{"compound": "Sc4RuAg", "space_group": "P4/mmm, no. 123", "system": "neutral Ag-on-Sc antisite (next to 4 Ag and 9 Sc), supercell size: 24 atoms", "method": "r2SCAN meta-GGA", "density of states within about 0.4 eV of the Fermi level [states/eV per atom]": 0.906}
{"compound": "Sc3As2", "space_group": "Pnma, no. 62", "system": "neutral As-site vacancy (7-fold site), supercell size: 40 atoms", "method": "DFT-LDA", "density of states within about 0.4 eV of the Fermi level [states/eV per atom]": 0.904}
{"compound": "Cu8O7", "space_group": "I-4m2, no. 119", "system": "neutral Cu-site vacancy (3-fold site), supercell size: 30 atoms", "method": "r2SCAN meta-GGA", "density of states within about 0.4 eV of the Fermi level [states/eV per atom]": 0.280, "largest spin moment on one atom [μB]": 0.643}
{"compound": "CaF2-type nickel disilicide", "system": "Co substituting for Si, 1 out of 32", "method": "BEEF-vdW", "density of states within about 0.4 eV of the Fermi level [states/eV per atom]": 0.312}
{"compound": "Sb2AsS2", "space_group": "C2/m, no. 12", "system": "Al substituting for Sb (3-fold site), 1 out of 12", "method": "rVV10", "remark": "doubtful: the average over energy may be far from the value at the Fermi level itself, and can even change the other way", "density of states within about 0.4 eV of the Fermi level [states/eV per atom]": 0.074}
{"compound": "Ba3Os2RuRh3P6", "space_group": "F222, no. 22", "method": "HSE06 hybrid DFT", "density of states within about 0.4 eV of the Fermi level [states/eV per atom]": 0.288, "energy of mixing from BaRuRhP2 and BaOsRhP2 in the I-4m2 structure [meV/atom]": -2.039}
{"compound": "BaHf3N4", "space_group": "P63/mmc", "system": "Ti substituting for Hf (site 2 of 2), 1 in 18", "method": "r2SCAN meta-GGA", "density of states within about 0.4 eV of the Fermi level [states/eV per atom]": 0.271}
{"compound": "Ti6Ge2Si", "space_group": "P31m, no. 157", "method": "r2SCAN+SOC", "density of states within about 0.4 eV of the Fermi level [states/eV per atom]": 0.631}
{"compound": "MgY2Zn3", "space_group": "P-3m1", "system": "La substituting for Y (site 3 of 3), 1 in 12", "method": "HISS", "density of states within about 0.4 eV of the Fermi level [states/eV per atom]": 0.388}
{"compound": "CaYPt4Sn2", "space_group": "P-6m2, no. 187", "system": "Ag substituting for Pt (next to 3 Ca, 4 Pt, 3 Sn and 1 Y), 1 out of 16", "method": "HSEsol", "density of states within about 0.4 eV of the Fermi level [states/eV per atom]": 0.383}
{"compound": "Sc3Pd2Zn3", "space_group": "P-62m, no. 189", "system": "neutral native Pd interstitial, supercell size: 24 atoms", "method": "HSE06 hybrid DFT", "density of states within about 0.4 eV of the Fermi level [states/eV per atom]": 0.526}
{"compound": "RuNi8", "space_group": "I4/mmm, no. 139", "method": "DFT-LDA", "density of states within about 0.4 eV of the Fermi level [states/eV per atom]": 1.580, "spin polarisation near the Fermi level [%]": -27.43, "largest spin moment on one atom [μB]": 0.878}
{"compound": "Au8Ga3Sn2", "space_group": "C2/m", "method": "r2SCAN meta-GGA", "density of states within about 0.4 eV of the Fermi level [states/eV per atom]": 0.295}
{"compound": "D03 triiron silicide", "system": "Al substituting for Fe (next to 8 Fe), 1 out of 24", "method": "r2SCAN meta-GGA", "density of states within about 0.4 eV of the Fermi level [states/eV per atom]": 0.793, "spin polarisation near the Fermi level [%]": -45.54, "net spin moment of the cell [μB]": 49.37, "largest spin moment on one atom [μB]": 2.689}
{"compound": "Mn6N", "space_group": "C2/m, no. 12", "system": "neutral native N interstitial, supercell size: 28 atoms", "method": "DFT (PBEsol)", "density of states within about 0.4 eV of the Fermi level [states/eV per atom]": 1.155}
{"compound": "delafossite PdCoO2", "space_group": "R-3m", "system": "Bi substituting for Co, 25% Bi", "method": "HSE06 hybrid DFT", "density of states within about 0.4 eV of the Fermi level [states/eV per atom]": 0.223}
{"compound": "Pt7Ag5", "space_group": "P2/m, no. 10", "system": "neutral Pt-on-Ag antisite (next to 8 Ag and 4 Pt), supercell size: 24 atoms", "method": "DFT (PBEsol)", "density of states within about 0.4 eV of the Fermi level [states/eV per atom]": 0.932}
{"compound": "Cu11Sb3", "space_group": "Pm, no. 6", "method": "rev-vdW-DF2", "density of states within about 0.4 eV of the Fermi level [states/eV per atom]": 0.243}
{"compound": "L12 Ag3In", "system": "Lu substituting for Ag, 1 out of 24", "method": "r2SCAN+SOC", "remark": "doubtful", "density of states within about 0.4 eV of the Fermi level [states/eV per atom]": 0.319}
{"compound": "Nb2Cu3Si", "space_group": "P63/mmc", "system": "Cr substituting for Nb, 1 in 12", "method": "r2SCAN meta-GGA", "density of states within about 0.4 eV of the Fermi level [states/eV per atom]": 0.731, "spin polarisation near the Fermi level [%]": -5.66, "net spin moment of the cell [μB]": 3.356, "largest spin moment on one atom [μB]": 3.523}
{"compound": "W3VS7Se", "space_group": "Pm, no. 6", "system": "neutral vanadium-on-W antisite (next to 4 S and 2 Se), supercell size: 24 atoms", "method": "DFT-LDA", "density of states within about 0.4 eV of the Fermi level [states/eV per atom]": 0.440}
{"compound": "ditungsten trinitride", "space_group": "Cm, no. 8", "system": "Sn substituting for W (site 1 of 3), 1 out of 12", "method": "HSE12s", "remark": "doubtful: the average over energy may be far from the value at the Fermi level itself, and can even change the other way", "density of states within about 0.4 eV of the Fermi level [states/eV per atom]": 0.134}
{"compound": "HfTiMoSi6", "space_group": "P2, no. 3", "system": "Sc substituting for Ti, 1 out of 4", "method": "HISS", "density of states within about 0.4 eV of the Fermi level [states/eV per atom]": 0.210}
{"compound": "Ni6ZnAl8", "space_group": "R-3", "system": "Cd substituting for Al (11-fold site), 1 in 16", "method": "HSE06 hybrid DFT", "density of states within about 0.4 eV of the Fermi level [states/eV per atom]": 0.263}
{"compound": "Mg2CuAl", "space_group": "P4mm, no. 99", "system": "Zn substituting for Mg (next to 1 Al, 4 Cu and 8 Mg), 1 out of 16", "method": "AM05", "density of states within about 0.4 eV of the Fermi level [states/eV per atom]": 0.344}
{"compound": "La2Cu3ZnAl4", "space_group": "P-4m2, no. 115", "method": "WC", "density of states within about 0.4 eV of the Fermi level [states/eV per atom]": 0.597}
{"compound": "CaLa2Pt2", "space_group": "P4/mbm, no. 127", "system": "neutral native Pt interstitial, supercell size: 30 atoms", "method": "HSE06 hybrid DFT", "density of states within about 0.4 eV of the Fermi level [states/eV per atom]": 0.603}
{"compound": "Pt2Ni6Ge3Si5", "space_group": "Pm, no. 6", "method": "AM05", "density of states within about 0.4 eV of the Fermi level [states/eV per atom]": 0.321}
{"compound": "NaCl-type scandium monosulfide", "system": "K substituting for Sc, 1 out of 16", "method": "DFT (PBEsol)", "density of states within about 0.4 eV of the Fermi level [states/eV per atom]": 0.499}
{"compound": "V5Se4", "space_group": "I4/m", "system": "Rh substituting for V (12-fold site), 1 in 15", "method": "r2SCAN meta-GGA", "density of states within about 0.4 eV of the Fermi level [states/eV per atom]": 0.814}
{"compound": "Mg2RhAu", "space_group": "Fm-3m", "system": "neutral Rh-on-Au antisite, 32-atom cell", "method": "HSE06 hybrid DFT", "density of states within about 0.4 eV of the Fermi level [states/eV per atom]": 0.254}
{"compound": "LiCo2O4", "space_group": "Fd-3m, no. 227", "method": "DFT-LDA", "density of states within about 0.4 eV of the Fermi level [states/eV per atom]": 0.808, "spin polarisation near the Fermi level [%]": -48.09, "largest spin moment on one atom [μB]": 0.416}